Calculations on the aqueous conversion of [MoO(C6H4O2)(C6H5O2)2] (distorted octahedral, singlet, ligand bound by 4 phenolic O and 1 phenolic OH, protonated at coordinated phenolic O and phenolic O) to [MoO(C6H4O2)(C6H5O2)(C6H6O2)(OH)] (octahedral, singlet, ligand bound by 3 phenolic O and 1 phenolic OH, protonated at coordinated phenolic O and phenolic O ×2) (balanced by liquid water; ligand, in any protonation state: catecholate) with PBE0-D3(BJ)/SMD//B3LYP-D4 with no outer waters (remark: not checked against measurements) yield a standard Gibbs energy change at 25 °C of 28.1 kJ/mol.
Calculations on vanadium (V, which isn't a vacancy) on In's site in InAlP2 (P-4m2) (with the pure elements as reservoirs) with r2SCAN with HSE06 band edges (remark: not checked against measurements) yield a formation energy with Fermi level in mid gap of 0.35 eV and a most stable charge with Fermi level in mid gap of 0.00 e.
With PBEsol on HSE06 geometries, we obtain for a F_O-Ti_Hf pair in ordered Hf0.5Zr0.5O2 (Pc) (polar orthorhombic phase, Hf and Zr in alternate (001) planes, charge -1, spin 1, on the O site with 2 Hf and 1 Zr at a mean 2.11 Å, about C1 symmetry, nucleus: Hf with 7 O at 2.06 to 2.29 Å, 3.5 Å from the atom with the most spin) (remark: hardly checked against measurements for such a metal; the isotropic part lacks core polarization) an isotropic ¹⁷⁷Hf hyperfine coupling a of 3.40 MHz and an axial ¹⁷⁷Hf hyperfine coupling b (A∥ = a + 2b) of 0.17 MHz.
With r2SCAN on HSE06 geometries, we obtain for C on O's site next to Zr on Hf's site in monoclinic HfO2 (P21/c) (charge +3, spin 1/2, on the O site with 3 Hf at a mean 2.08 Å, about C1 symmetry, nucleus: O with 1 C at 1.38 Å, 1 Hf at 2.19 Å and 1 Zr at 2.22 Å, 1.38 Å from the atom with the most spin) a quadrupole coupling eQVzz/h of ¹⁷O of -7.36 MHz and a net spin on the atom (in its Voronoi cell) of 0.104 electrons.
Calculations on a bilayer of GaSe-type Ga2SeTe (Te-Ga-Ga-Se from the bottom) on GaSe-type Ga2SeTe (Se-Ga-Ga-Te from the bottom) midway between AbbA BccB and AbbA CaaC stacking (registry given bottom first, anions in caps) with HSE06-D3(BJ) on r2SCAN+rVV10 geometries (remark: not checked against measurements; sensitive to the layer spacing, which this method didn't relax) yield an energy relative to AbbA BccB stacking of 28.68 meV per unit cell.
With LAK with a full core hole on r2SCAN geometries, we obtain for an O atom (neighbours Ga at 1.80 Å (which has 4 O), Zn at 1.91 Å (2 O), In at 2.12 Å (5 O); 3.22 Å from the defect) at an O vacancy (charge 0; the missing O was bonded to 2 In, 1 Ga and 1 Zn; nearest metals Ga at 1.6 Å, Zn at 1.7 Å, In at 2.5 Å, In at 3.2 Å and Ga at 3.8 Å) in InGaZnO4 in a low-density amorphous state at 5.24 g/cm³ (remark: such values missed their lab check; a learned potential made the glass) a shift of the onset of the O K-edge absorption (relative to the same atom without the defect) of -0.46 eV and a shift of the centroid of the O K-edge absorption (relative to the same atom without the defect) of 0.19 eV.
Calculations on the etch step H(g) → H (on the site's neighbour N), with the surface's Si-N parted (the first reaction of H• near the Si-N back bond of (*N)2SiF2; once the site has reacted with 1 HF) on amorphous Si3N4 surface bearing 4.3 fluorine atoms and 4.3 NH groups per square nanometer (near the site: one N that starts bonded to Si at 1.72, Si at 1.74 and Si at 1.77 Å, 1.16 nm² cell) with transition-state theory on rev-vdW-DF2//r2SCAN+rVV10 (remark: r2SCAN+rVV10 missed its lab check on barriers; another bond may react more easily; its edge-sharing tetrahedra may be unusually reactive; one patch of a glass that a learned potential made; one site of one small amorphous model; semilocal DFT tends to lower or remove radicals' barriers; the surface is metastable, as it has a lower form) yield a log10 of the rate of crossing the barrier in s⁻¹ (from the gas at 1 Torr, per free site, 25 °C) of -1.4, a log10 of the rate of crossing the barrier in s⁻¹ (from the gas at 1 Torr, per free site, 250 °C) of 1.3, a log10 of the rate of crossing the barrier in s⁻¹ (from the gas at 1 Torr, per free site, 600 °C) of 2.7 and a log10 of the rate constant of crossing the barrier in s⁻¹ (from the adsorbed state, 25 °C) of 3.9.
Calculations on an N atom (bonded to 2 C and Zr, and to Ir of the surface; one of 2 alike) of intact adsorbed Zr(NEtMe)4 on bare Ir(111) (coverage 0.63 per nm²) with PBEsol ΔSCF on r2SCAN+rVV10 geometries (remark: its lab check passed, but had no case like this) yield a core-level N 1s binding energy (from the Fermi level, calibrated to one measured line) of 398.04 eV.
Calculations on an N atom (bonded to 2 Si at 1.73 to 1.76 Å and 1 Ga at 1.98 Å; 0.0 Å from the defect's centre; 1.3 Å into the amorphous Si3N4 from the interface at the Ga face (0001) of GaN) at an N dangling bond (backed by two Si and one Ga) (charge +1; 1.3 Å into the amorphous Si3N4 from the interface at the Ga face (0001) of GaN) in a stack of GaN capped with Si3N4 on its polar surfaces with PBEsol ΔSCF on HSE06 geometries (remark: atoms' shifts narrowly missed their lab check; one small model of the interface; includes a wider rearrangement of the stack) yield a core-level N 1s binding-energy shift (relative to the same atom without the defect) of -0.91 eV, an initial-state part of the N 1s shift (relative to the same atom without the defect) of -0.67 eV and a final-state (screening) part of the N 1s shift (relative to the same atom without the defect) of -0.24 eV.
Calculations on N on O's site next to Si on La's site in hexagonal La2O3 (P-3m1) (charge +3, spin 1/2, on the O site with 4 La at a mean 2.39 Å, about C1 symmetry, nucleus: La with 6 O at 2.30 to 2.71 Å and 1 N at 2.71 Å, 2.71 Å from the atom with the most spin) with r2SCAN on HSE06 geometries (remark: the isotropic part lacks core polarization) yield an isotropic ¹³⁹La hyperfine coupling a of -8.72 MHz and an axial ¹³⁹La hyperfine coupling b (A∥ = a + 2b) of 2.90 MHz.
With HSE06, we obtain for a Cu_Zn-V_Zn pair in OZn (spin magnetic moments of 3 and 2 μB in charge states 0 and -1, respectively) (remark: a lower electronic state was found; such energies were too low in their lab check) a vertical emission energy if radiative (electron capture at charge 0) of 0.91 eV, a vertical photoionization energy (electron release from charge -1) of 2.34 eV, a vertical emission energy if radiative (hole capture at charge -1) of 0.20 eV and a vertical photoionization energy (hole release from charge 0) of 1.64 eV.
Calculations on an O vacancy with Mg in place of Hf beside it near the interface of monoclinic HfO2(001) on amorphous SiO2 (0.7 Å from interface 1 in m-HfO2) with TASK (remark: one site in one model; the same calculation in HSE06 missed its lab check) yield a transition level above valence band of monoclinic HfO2 (0/-1) of 4.78 eV.